Simulation summary

[r2SCAN ΔSCF] amorphous InGaZnO4 with a low mass density of 5.24 g cm⁻³, Ga atom (neighbours O at 1.83, 1.83 and 1.87 Å; H at 1.62 Å; nearest metal Ga at 3.03 Å; 1.62 Å from the defect) at an O vacancy holding one H (charge -1; as H on metal; the missing O was bonded to 2 In and 1 Ga; nearest metals Ga at 1.8 Å, In at 2.2 Å, In at 2.5 Å, Ga at 3.2 Å and In at 3.5 Å) (remark: not checked against measurements; a learned potential made the glass; metals trap two of the electrons, and in HSE06 such forms are almost never as stable as charge +1; includes a lasting rearrangement of the glass; without the cell's charged background, about 0.2 eV higher per unit of positive charge): Ga 2p BE shift vs. mean Ga BE of the defect-free film = 0.17 eV